Simulation summary

Ni2ZrSi3 (C2/m)
functional: TASK
DOS near E_F (about ±0.4 eV): 0.335 states/eV per atom

Pt2YCa (Fm-3m), aluminum incorporated on the platinum sublattice (AlPt), substitution level 1/16
functional: LDA
remark: doubtful: it includes the strain energy of another functional's geometry
substitution energy E_sub: 1.9 eV

InNbS2 (P-6m2), (11-20) slab, film thickness 9.8 Å
functional: MACE-MPA-0 (machine-learned potential)
E_surf: 0.9 J m⁻²

ordered Sc0.2In0.4Al0.4N (Cm), neutral aluminum vacancy (VAl) (site 2 of 2), 30-atom host supercell
functional: r2SCAN
remark: doubtful: the moment doesn't fit the electron count, so bands are partly filled on this k-mesh
computed widest band gap in the vicinity of the Fermi level: 2.055 eV
computed occupied-unoccupied gap: 0.000 eV

PbInClI2 (Cmcm), two-dimensional structure, 2-layer
functional: rVV10
remark: doubtful
orientationally averaged effective hole mass (harmonic average): 0.569 m_0

SnAg7Au3 (P3m1)
functional: r2SCAN
lattice constant a: 5.761 Å
lattice parameter c: 7.198 Å

Pt2TaS2Se4 (Cm)
functional: HSE06+D3(BJ)
computed band gap E_g: 0.0 eV

WAl3Sc3O12 (R3), neutral oxygen self-interstitial (O_{i}), 38-atom host supercell
functional: r2SCAN
largest host-atom relaxation distance: 0.425 Å

khatyrkite (CuAl2), vanadium incorporated on the copper sublattice, with 25% vanadium
functional: WC
DOS near E_F (about ±0.4 eV): 0.525 states/eV per atom

PdCoLaP2 (P4/nmm)
functional: TM
computed band gap E_g: 0.0 eV

ordered IrGa0.75Al0.25 (P4/mmm), neutral interstitial hydrogen (H_{i}), 32-atom host supercell
functional: r2SCAN
DOS near E_F (about ±0.4 eV): 0.275 states/eV per atom

CrNb5CN5 (Pm)
functional: r2SCAN
remark: not the ground state
lattice constant a: 4.376 Å
lattice constant b: 4.376 Å
lattice parameter c: 7.009 Å

Ga2InTeSe2 (P3m1), neutral gallium vacancy (VGa) (next to 1 In and 3 Te), 48-atom supercell, referenced to the pure elements
functional: r2SCAN+D4
remark: doubtful: it includes the strain energy of another functional's geometry
E_f: 2.3 eV

Rh9IrTi2 (P4/mmm), neutral antisite titanium on the iridium sublattice (TiIr), 48-atom host supercell
functional: MS-PBEl
DOS near E_F (about ±0.4 eV): 0.765 states/eV per atom

molybdenum monoarsenide (MoAs) (P3m1)
functional: HISS
DOS near E_F (about ±0.4 eV): 0.340 states/eV per atom

Cu6PdRh (P4/mmm), neutral antisite rhodium on the copper sublattice (RhCu) (next to 8 Cu, 2 Pd and 2 Rh), 32-atom host supercell
functional: r2SCAN
average outward displacement of the defect's nearest neighbors: 0.023 Å
largest host-atom relaxation distance: 0.053 Å

Pt5Au (P4/mmm), (110) surface, 3.9 Å film
functional: HISS
remark: doubtful: it includes the strain energy of another functional's geometry
E_surf: 2.0 J m⁻²

TiPt2CuAl2 (P2/m)
functional: HSE03
DOS near E_F (about ±0.4 eV): 0.344 states/eV per atom

Zn2CuTi3 (P4/mmm), (110) slab, film thickness 3.9 Å
functional: PBEsol
work function Φ: 3.9 eV

AlInV2O8 (C2/m)
functional: PBEsol
polycrystalline transverse sound velocity: 3.590 km s⁻¹
Debye temperature from elastic constants: 517.0 K

Pd9ZrSb2 (P4/mmm), neutral antisite zirconium on the antimony sublattice (ZrSb), 24-atom host supercell
functional: r2SCAN
average outward displacement of the defect's nearest neighbors: -0.021 Å
largest host-atom relaxation distance: 0.088 Å

NiZrSi (I4/mmm), (001) slab, film thickness 12.9 Å
functional: r2SCAN
DOS near E_F (about ±0.2 eV): 0.545 states/eV per atom

Ti2TaSb (P4/mmm), (110) surface, 9.7 Å film
functional: SOGGA
remark: doubtful: it includes the strain energy of another functional's geometry
E_surf: 1.8 J m⁻²

MgSn2Pb2Se5 (Cm)
functional: SCAN+rVV10
remark: doubtful: it includes the strain energy of another functional's geometry
MgPb4Se5–MgSn4Se5 mixing energy (C2/m endmembers as reference): -1.825 meV/atom